Computed values

Within DFT (PBEsol), Bi incorporated on the Ta sublattice in TaW2N3 (No. 155) (+2% biaxial strain in the (0001) plane, 1/4 doping) is found to have an energy of substitution of 6.1 eV.
The (11-20) surface of InAlAsBi (R3m) (20.1 Å film) was studied in HSEsol, where its IP equals 4.8 eV.
A neutral Ta monovacancy in ordered Ta0.5Nb0.5As0.5P0.5 (No. 44) (simulation box of 36 atoms) was studied in DFT (PBEsol), where its N(E) within ~0.4 eV of E_F equals 0.405 states/eV per atom.
In3AlGa2N6 (No. 157) was studied in PET-OMat-S (machine-learned potential), where its incompressibility equals 139 GPa.
Within revPBE+D3(BJ), Ga incorporated on the Si sublattice (site 3 of 4) in ordered Sn0.1Si0.4Ge0.5 (No. 8) (substitution level 1/12) is found to have a theoretical widest DOS gap near the Fermi level E_F of 0.454 eV and a theoretical occupied-unoccupied gap of 0.000 eV.
When bulk GaAs (F-43m) is measured, the band gap is 1.42 eV (300 K). The (1 1 0) surface plane of GaAs (t_film = 8.0 Å) was studied in DFT (r2SCAN), where its theoretical minimum direct band gap equals 1.621 eV.
The (110) surface of Mg2Si (Fm-3m) (9.0 Å film) was studied in WC (remark: doubtful: it includes the strain energy of another functional's geometry), where its surface energy per unit area equals 0.9 J/m^2.
A neutral In monovacancy (next to 1 As and 3 P) in In3PAs2 (No. 156) (24-site supercell, all Δμ = 0 relative to the elemental phases) was studied in DFT (PBE) (remark: doubtful), where its E_form equals 3.7 eV.
Within DFT (PBEsol), Y2AlSi2 (Immm) is found to have a formation energy from the elements of -0.8 eV per atom.
ordered PbS0.6Se0.2Te0.2 (No. 160) was studied in PW91, where its theoretical minimum direct band gap equals 0.445 eV.
The (0 1 0) surface plane of TiTaSi4 (No. 38) (t_film = 5.3 Å) was studied in BLYP, where its N(E) within ~0.2 eV of E_F equals 0.631 states/eV per atom.
Sr incorporated on the Ca sublattice in ordered Ba0.5Ca0.5TiO3 (No. 25) (substitution level 1/4) was studied in DFT (PBEsol) (remark: doubtful: it includes the strain energy of another functional's geometry), where its energy of substitution equals -0.3 eV.
Within DFT (r2SCAN), InAuPdSn (No. 156) is found to have a N(E) within ~0.2 eV of E_F of 0.481 states/eV per atom and a ⟨v_F⟩ of 8.303 10⁵ m/s.
Within PET-MAD-S 1.6 (machine-learned potential), ordered InTe0.5S0.5 (No. 31) is found to have a G_Hill of 16.58 GPa, a Young's modulus E in the Hill approximation of 40.98 GPa, a ν_H of 0.236, a longitudinal wave velocity of the polycrystalline aggregate of 2.949 km/s, a S-wave velocity of the polycrystalline material of 1.734 km/s and a Θ_D (elastic) of 185.6 K.
Within DFT (PBE), the (11-20) surface of Ti2Ga (P63/mmc) (9.0 Å film) is found to have a WF of 4.3 eV.
In the lab, Si3N4 (amorphous) shows an electron affinity of 2.1 eV. Within DFT (PBEsol), the (0001) surface of beta-Si3N4 (P63/m) (5.9 Å film) is found to have a CBM depth below vacuum of 4.0 eV.